First-principles data

## tetragonal MgFeCrO₄ [P4₁22]
r2SCAN+U results
average on-site IFC (Mg): 193 N/m
average on-site IFC (Fe): 302 N/m
average on-site IFC (Cr): 378 N/m
average on-site IFC (O): 227 N/m

## tetragonal Li₂CdZrF₈ [I4̄]
DFT (r2SCAN) results
average on-site IFC (Li): 70 N/m
average on-site IFC (Cd): 161 N/m
average on-site IFC (Zr): 438 N/m
average on-site IFC (F): 118 N/m

## orthorhombic Ba₄Hf₃TiO₁₂ [Amm2]
DFT (r2SCAN) results
average on-site IFC (Ba): 106 N/m
average on-site IFC (Hf): 357 N/m
average on-site IFC (Ti): 366 N/m
average on-site IFC (O): 168 N/m

## tetragonal CsTl₂MnCl₅ [I4/mcm]
r2SCAN+U+rVV10 results
average on-site IFC (Cs): 32 N/m
average on-site IFC (Tl): 25 N/m
average on-site IFC (Mn): 131 N/m
average on-site IFC (Cl): 49 N/m

## orthorhombic BaZnGeSe₄ [Ama2]
r2SCAN+rVV10 results
average on-site IFC (Ba): 63 N/m
average on-site IFC (Zn): 95 N/m
average on-site IFC (Ge): 222 N/m
average on-site IFC (Se): 112 N/m

## monoclinic Bi₄MnS₇ [C2/m]
DFT (r2SCAN) results
average on-site IFC (Bi): 96 N/m
average on-site IFC (Mn): 60 N/m
average on-site IFC (S): 83 N/m

## H-type lanthanum disilicate
DFT (r2SCAN) results
average on-site IFC (La): 183 N/m
average on-site IFC (Si): 742 N/m
average on-site IFC (O): 281 N/m

## tetragonal VPt₈ [I4/mmm]
DFT (r2SCAN) results
average on-site IFC (V): 99 N/m
average on-site IFC (Pt): 192 N/m

## TaMnCoGa [F-43m]
DFT (r2SCAN) results
average on-site IFC (Ta): 271 N/m
average on-site IFC (Mn): 234 N/m
average on-site IFC (Co): 188 N/m
average on-site IFC (Ga): 168 N/m

## BaSr2GaO4F [I4/mcm]
DFT (r2SCAN) results
average on-site IFC (Ba): 95 N/m
average on-site IFC (Sr): 134 N/m
average on-site IFC (Ga): 367 N/m
average on-site IFC (O): 155 N/m
average on-site IFC (F): 71 N/m

## monoclinic C₂H₆NiO₆ (nickel formate dihydrate) [P2₁/c]
r2SCAN+U+rVV10 results
average on-site IFC (Ni): 219 N/m
average on-site IFC (H): 244 N/m
average on-site IFC (C): 934 N/m
average on-site IFC (O): 479 N/m

## monoclinic Ba₂Sn₃O₈ [C2/m]
DFT (r2SCAN) results
average on-site IFC (Ba): 114 N/m
average on-site IFC (Sn): 403 N/m
average on-site IFC (O): 184 N/m